DFT results

crystal; space group; system; theory; result
Ag2Ca3Zn; P4/mmm, no. 123; (101) slab, 13.8 Å slab; DFT (PBEsol); E_vac − EF 3.16 eV
HfS6Sn2; -; isolated sheet; TM; EA 5.73 eV